First-principles data

r²SCAN+rVV10 gives cubic Rb<sub>2</sub>Te(111) with a cubic Au(111) overlayer (remark: this method failed a lab check: work of separation) a work of separation W<sub>sep</sub> of 0.525 J/m^2.
r²SCAN+rVV10 gives orthorhombic GeF<sub>2</sub>(011) with a cubic Mg<sub>2</sub>Si(110) overlayer a work of separation W<sub>sep</sub> of 1.04 J/m^2, a shortest interatomic distance across the interface of 1.85 Å and an interface dipole of -0.749 eV.
r²SCAN+rVV10 predicts that orthorhombic Sr<sub>2</sub>GeSe<sub>4</sub>(100) with a cubic LaPd<sub>3</sub>(110) overlayer, fit 2 (remark: this method failed a lab check: work of separation) has a work of separation W<sub>sep</sub> of 1.43 J/m^2.
r²SCAN+rVV10 predicts that hexagonal Lu(0001) with a tetragonal Mo<sub>3</sub>B<sub>2</sub>(201) overlayer has a work of separation W<sub>sep</sub> of 3.98 J/m^2, a shortest interatomic distance across the interface of 2.51 Å and a CPD of 1.18 eV.
r²SCAN+rVV10 predicts that P63mc CdSe(10-10) on P-62m CaAgP(10-10) has a work of separation W<sub>sep</sub> of 1.51 J/m^2, a shortest interatomic distance across the interface of 2.50 Å and an interface dipole of 1.44 eV.
r²SCAN+rVV10 gives monoclinic Pb<sub>2</sub>O<sub>3</sub>(10-2) with a tetragonal MgF<sub>2</sub>(101) overlayer a work of separation W<sub>sep</sub> of 0.620 J/m^2, a shortest interatomic distance across the interface of 1.94 Å and an interface dipole of 1.01 eV.
r²SCAN+rVV10 predicts that orthorhombic CsPbBr<sub>3</sub>(010) with a cubic KH(110) overlayer has a work of separation W<sub>sep</sub> of 0.703 J/m^2, a shortest interatomic distance across the interface of 1.98 Å and an interface dipole of -2.66 eV.
r²SCAN+rVV10 gives hexagonal ZnO(11-20) with an orthorhombic Ag<sub>2</sub>SO<sub>4</sub>(001) overlayer a work of separation W<sub>sep</sub> of 0.907 J/m^2, a shortest interatomic distance across the interface of 2.02 Å and an interface dipole of 0.387 eV.
r²SCAN+rVV10 gives tetragonal Tb<sub>2</sub>O<sub>2</sub>Te(101) with a cubic Ag(111) overlayer, fit 4 (remark: this method failed a lab check: work of separation) a work of separation W<sub>sep</sub> of 0.864 J/m^2.
r²SCAN+rVV10 gives tetragonal MgAs<sub>4</sub>(101) with a cubic SrTiO<sub>3</sub>(100) overlayer a work of separation W<sub>sep</sub> of 0.889 J/m^2, a shortest interatomic distance across the interface of 2.06 Å and an interface dipole of -0.678 eV.
r²SCAN+rVV10 predicts that monoclinic PbTi<sub>3</sub>O<sub>7</sub>(100) with a trigonal Te(10-10) overlayer has a work of separation W<sub>sep</sub> of 0.293 J/m^2, a shortest interatomic distance across the interface of 2.80 Å and an interface dipole of 0.113 eV.
r²SCAN+rVV10 gives a film of Ir(111) on SiO<sub>2</sub>(0001) (quartz structure) (remark: this method failed a lab check: a work of adhesion's change between two substrates) a work of separation W<sub>sep</sub> of 0.370 J/m^2, a W<sub>adh</sub> (upper limit 2 × metal surface energy) of 0.368 J/m^2 and an equilibrium contact angle of 151 degrees.
r²SCAN+rVV10 gives orthorhombic Rb<sub>2</sub>ZnCl<sub>4</sub>(001) with a tetragonal Cs<sub>2</sub>HgO<sub>2</sub>(110) overlayer a work of separation W<sub>sep</sub> of 0.292 J/m^2, a shortest interatomic distance across the interface of 2.84 Å and an interface dipole of -0.415 eV.
r²SCAN+rVV10 gives P-3m1 PtSe2(0001) on P63/mmc Ru(0001), fit 2 a work of separation W<sub>sep</sub> of 1.89 J/m^2, a shortest interatomic distance across the interface of 2.43 Å and a CPD of -0.200 eV.
r²SCAN+rVV10 predicts that cubic Rb<sub>2</sub>TeCl<sub>6</sub>(100) with an orthorhombic GeAsSe(001) overlayer has a work of separation W<sub>sep</sub> of 0.155 J/m^2, a shortest interatomic distance across the interface of 3.35 Å and an interface dipole of 0.166 eV.
r²SCAN+rVV10 predicts that cubic Li<sub>2</sub>Se(110) with a tetragonal ZnSnAs<sub>2</sub>(110) overlayer has a work of separation W<sub>sep</sub> of 1.01 J/m^2, a shortest interatomic distance across the interface of 2.56 Å and an interface dipole of 1.02 eV.